Simulation summary

## a single Ir adatom at a B step (with a triangular microfacet) of Cu(111)
transition-state theory on RPBE with r2SCAN+rVV10's prefactor results
remark: the same calculation in r2SCAN+rVV10 missed its lab check on barriers; the adatom is metastable, as it's lower once it enters or rearranges the surface; only a scale, as the barrier is under 3 kT
terrace hopping rate per path at 250 °C: 1.8e+11 s⁻¹
terrace hopping rate per path at 400 °C: 3.1e+11 s⁻¹